First-principles data

compound	case	functional	wavenumber of the lowest-lying optical phonon at the Brillouin zone centre (negative if imaginary) [1/cm]
Al2SeS	sheet, +3% biaxial strain in its plane	DFT (LDA)	74.10